We ran r2SCAN+rVV10 with HSE06 band edges on Pm-3m SrZrO3(110) on F-43m InP(110) and found that its valence band discontinuity ΔE_v (positive if higher in SrZrO3) is -2.85 eV and its conduction band discontinuity ΔE_c (positive if higher in SrZrO3) is 0.61 eV.
We ran r2SCAN+rVV10 on a film of CdSnAs2(100) on CdSnP2(100), fit 2 (remark: not checked against measurements) and found that its valence band discontinuity ΔE_v (positive if higher in CdSnAs2) is 0.29 eV and its conduction band discontinuity ΔE_c (positive if higher in CdSnAs2) is -0.54 eV.